With HISS, we obtain for V_O with added H near the a-HfO₂/a-SiO₂ interface (1.2 Å deep in a-HfO₂, measured from interface 1) (remark: one site in one model; a metastable level in HSE06; the same calculation in HSE06 missed its lab check) a +1/0 CTL referenced to the VBM of amorphous HfO₂ of 5.26 eV.